Computed values

crystal	symmetry	system	functional	remark	result
overlayer of CH3O species on the ZrSi2(021) slab terminated by Si atoms (bulk axes c < a < b)	-	slab cell with a surface area of 0.92 nm²	rev-vdW-DF2	the surface itself rearranges; lies above a mixture of thinner and denser layers in rev-vdW-DF2	WF at 4.4 per nm² 3.50 eV; average Bader charge per adsorbate at a coverage of 4.4 nm⁻² -0.84 e
adsorbed NH2 layer on N-terminated ε-phase TaN(10-11)	-	slab cell with a surface area of 1.12 nm²	rev-vdW-DF2	-	WF at 8.9 per nm² 3.19 eV; average Bader charge per adsorbate at a coverage of 8.9 nm⁻² -0.53 e; WF at 9.8 per nm² 3.19 eV; average Bader charge per adsorbate at a coverage of 9.8 nm⁻² -0.53 e; WF at 10.7 per nm² 3.21 eV; average Bader charge per adsorbate at a coverage of 10.7 nm⁻² -0.53 e
initially clean RuAl(110) after adsorption of 12.0 Br atoms per nm²	-	1.00 nm² slab cell	r2SCAN+rVV10	a rebuilt layer, which a real surface needn't reach; r2SCAN+rVV10's magnetism here may be an artefact; this method missed its lab check on level shifts	WF 6.41 eV; work function change relative to the unmodified surface 1.58 eV
OH adlayer on Si-terminated NiSi2(111)	-	slab cell with a surface area of 1.15 nm²	rev-vdW-DF2	-	WF at 7.8 per nm² 4.59 eV; average Bader charge per adsorbate at a coverage of 7.8 nm⁻² -0.80 e
pseudomorphic Cu film on W(110)	-	2 monolayers	r2SCAN+rVV10	-	WF 4.28 eV; shortest adlayer–W(substrate) interatomic distance, first adlayer 2.58 angstrom; net Bader charge per atom of the first layer -0.13 e; unsigned Hirshfeld spin moment per atom in the outermost layer 0.00 μ_B; d-band center (εd) of the topmost layer relative to EF -2.26 eV
NiSi(010) without adsorbates, in the Pnma convention that takes b as the shortest axis	-	full inhibitor layer of butanethiol (bound by BuSH → C4H9S* + H*), in-plane cell area 1.13 nm², areal density of 4.4 molecules/nm²	r2SCAN+rVV10	the slab has a lower form	electron work function 3.22 eV
NH3 adlayer on Si-terminated NbSi2(10-12)	-	slab cell with a surface area of 1.53 nm²	rev-vdW-DF2	the surface itself rearranges; at best metastable in rev-vdW-DF2	WF at 4.6 per nm² 2.49 eV; average Bader charge per adsorbate at a coverage of 4.6 nm⁻² -0.05 e
pseudomorphic Pd on W(100)	-	2 monolayers	r2SCAN+rVV10	the slab's magnetism may be an artefact	WF 4.44 eV; shortest adlayer–W(substrate) interatomic distance, first adlayer 2.62 angstrom; net Bader charge per atom of the first layer -0.45 e; unsigned Hirshfeld spin moment per atom in the outermost layer 0.00 μ_B; d-band center (εd) of the topmost layer relative to EF -1.86 eV
pseudomorphic Mo on clean TiC(100)	-	overlayer coverage Θ = 1 monolayer	r2SCAN+rVV10	-	WF 4.08 eV; shortest adlayer–C(substrate) interatomic distance, first adlayer 1.96 angstrom; net Bader charge per atom of the first layer 0.13 e; unsigned Hirshfeld spin moment per atom in the outermost layer 0.00 μ_B; d-band center (εd) of the topmost layer relative to EF -0.03 eV
CH3 on CsCl-type RuSi(110) with mixed Ru/Si termination	-	slab cell with a surface area of 0.97 nm²	rev-vdW-DF2	-	WF at 1.0 per nm² 5.09 eV; average Bader charge per adsorbate at a coverage of 1.0 nm⁻² -0.22 e; WF at 4.1 per nm² 4.88 eV; average Bader charge per adsorbate at a coverage of 4.1 nm⁻² -0.22 e; WF at 6.2 per nm² 4.92 eV; average Bader charge per adsorbate at a coverage of 6.2 nm⁻² -0.22 e
NH2 adsorbate layer on the Si termination of hexagonal MoSi2(10-11)	-	slab cell with a surface area of 1.07 nm²	rev-vdW-DF2	the surface itself rearranges	WF at 12.2 per nm² 2.10 eV; average Bader charge per adsorbate at a coverage of 12.2 nm⁻² -0.78 e; WF at 13.1 per nm² 2.60 eV; average Bader charge per adsorbate at a coverage of 13.1 nm⁻² -0.76 e
CH2CHCH2 on CoSi2(110) with mixed Co/Si termination	-	slab cell with a surface area of 1.21 nm²	rev-vdW-DF2	-	WF at 3.3 per nm² 3.88 eV; average Bader charge per adsorbate at a coverage of 3.3 nm⁻² -0.74 e; WF at 4.9 per nm² 3.61 eV; average Bader charge per adsorbate at a coverage of 4.9 nm⁻² -0.87 e; WF at 6.6 per nm² 3.74 eV; average Bader charge per adsorbate at a coverage of 6.6 nm⁻² -0.71 e
pseudomorphic Ir film on Au(111)	-	2 monolayers	r2SCAN+rVV10	-	WF 5.58 eV; shortest adlayer–Au(substrate) interatomic distance, first adlayer 2.82 angstrom; net Bader charge per atom of the first layer 0.10 e; unsigned Hirshfeld spin moment per atom in the outermost layer 0.30 μ_B; d-band center (εd) of the topmost layer relative to EF -2.10 eV
NbAs	I41md	free-standing 0.59 nm thick (001) film, 4 atomic layers, unlike faces with the top one Nb-terminated, with 8.3 O atoms/nm² adsorbed in an ordered layer on the top face	RPBE on rescaled r2SCAN geometries	this method missed its lab check on elements' work functions	work function Φ averaged over both faces 5.05 eV
one Au atom on free-standing graphene with a four-atom hole (one C and its three neighbours)	-	where it lands, in a periodic sheet of 68 atoms	r2SCAN+rVV10	-	vacuum level on the atom's side minus Fermi level 4.42 eV
layer of NO adsorbed on the silicon-terminated (210) face of HfSi (indexed with b < c < a)	-	slab cell with a surface area of 1.07 nm²	rev-vdW-DF2	at best metastable in rev-vdW-DF2; lies above a mixture of thinner and denser layers in rev-vdW-DF2	WF at 6.5 per nm² 6.33 eV; average Bader charge per adsorbate at a coverage of 6.5 nm⁻² -1.81 e